First-principles data

r2SCAN+D3(BJ) gives InS [R-3m] (+4.5% shear, axes [11-20] and [0001]) an energy relative to the unstrained cell of 1.735 meV/atom and a shear stress of 0.460 GPa.
r2SCAN-L gives SrAg<sub>2</sub>GaGe [I4mm] a density of states within about 0.2 eV of the Fermi level of 0.398 states/eV per atom.
PBEsol gives GaAlB<sub>3</sub>N<sub>5</sub> [R3m] (P = 20 GPa) a lowest optical phonon at the zone centre (negative if imaginary) of 112.5 cm⁻¹, a mean lattice thermal conductivity at 300 K of 100.2 W/(m K), a lattice thermal conductivity across the c axis at 300 K of 135.9 W/(m K) and a mean lattice thermal conductivity at 300 K with a single isotope of each element of 109.8 W/(m K).
r2SCAN predicts that CdBe<sub>4</sub>S<sub>2</sub>Se<sub>3</sub> [Imm2] (+1.5% uniaxial strain parallel to [010]) has a lowest optical phonon at the zone centre (negative if imaginary) of 50.60 cm⁻¹, a mean electronic relative permittivity of 5.603 and a long-wavelength refractive index (mean over directions) of 2.367.
rMS-RPBEl predicts that TaMoW<sub>2</sub> [Fm-3m] (remark: doubtful) has a mean Fermi velocity of 8.192 10⁵ m/s.
rVV10 gives ordered TiS<sub>1.25</sub>Se<sub>0.75</sub> [Pm] (lattice parameters set to Zr<sub>4</sub>S<sub>5</sub>Se<sub>3</sub> values) a mean distance to the nearest neighbour of 2.436 Å and a mean distance from the Ti site to its 6 nearest neighbours of 2.568 Å.
LDA+U+SOC predicts that MgTe [P4<sub>2</sub>/mnm] (remark: without LO-TO splitting) has a highest zone-center phonon of 278 cm⁻¹.
PET-OMat-S (machine-learned potential) gives ordered YP<sub>0.75</sub>Sb<sub>0.25</sub> [Cmmm] (remark: without LO-TO splitting) a highest zone-center phonon of 287 cm⁻¹.
PBEsol gives In<sub>2</sub>C<sub>3</sub>N<sub>6</sub> [C2/m] a formation energy of 0.15 eV per atom.
SevenNet-l3i5 (machine-learned potential) gives IrInO<sub>4</sub> [I4<sub>1</sub>md] a bulk modulus of 190 GPa.
r2SCAN gives As<sub>2</sub>GeO<sub>5</sub> [Cmc2<sub>1</sub>] an electron effective mass of 0.72 electron masses.
r2SCAN gives Sr5Ga [P4/mmm] a phonon-limited resistivity at 300 K of 36.6 μΩ cm.
LDA predicts that B2 NiMn [Pm-3m] has a density of states within about 0.2 eV of the Fermi level of 0.738 states/eV per atom, a mean Fermi velocity of 3.446 10⁵ m/s, a spin polarisation near the Fermi level of -65.34 % and a largest spin moment on one atom of 3.564 μB.
LDA predicts that CIN [R3m] (P = 3 GPa) has a volume of 19.3 Å³ per atom.
PBEsol gives Al2PN [P4/mmm] a volume of 12.4 Å³ per atom.
r2SCAN predicts that ordered LiGaSe<sub>1.5</sub>Te<sub>0.5</sub> [C2] has a volume of 24.9 Å³ per atom.
SevenNet-0 (machine-learned potential) predicts that Ca<sub>2</sub>AgIn [Fm-3m] has a formation energy of -0.40 eV per atom.
r2SCAN predicts that Ta2CoRu5 [I4/mmm] has a density of states within about 0.2 eV of the Fermi level of 1.047 states/eV per atom.
PBEsol gives Mo2N [P63/mmc] a density of states within about 0.2 eV of the Fermi level of 0.811 states/eV per atom, a Drude plasma energy (mean over directions) of 5.485 eV, a Drude plasma energy (in the basal plane) of 5.260 eV, a Drude plasma energy (along c) of 5.911 eV, a resistivity times mean free path, ρλ (mean over directions) of 6.873 10⁻¹⁶ Ω m² and a resistivity times mean free path, ρλ (in the basal plane) of 7.660 10⁻¹⁶ Ω m².
BEEF-vdW gives Ag<sub>10</sub>PtAu [Fmmm] a density of states within about 0.4 eV of the Fermi level of 0.282 states/eV per atom and an energy of mixing from Ag5Pt and Ag5Au in the Pmmm structure of -2.792 meV/atom.
PET-OMat-S (machine-learned potential) predicts that CsRbSe [P4<sub>2</sub>/mmc] has a bulk modulus of 13 GPa.
RPA@PBEsol predicts that Pt2B [P4/mmm] (remark: doubtful: it includes the strain energy of another functional's geometry) has a formation energy of -0.07 eV per atom.
r2SCAN predicts that Cs2KAt3 [P-3m1] has a volume of 57.7 Å³ per atom.
r2SCAN gives ordered Sr<sub>1.75</sub>Ca<sub>0.25</sub>P [R3m] (remark: without LO-TO splitting) a highest zone-center phonon of 267 cm⁻¹.